triclinic Mg7AuC12 (#1), close dopant pair by r2SCAN => shortest Au···Au pair distance d_min 3.131 angstrom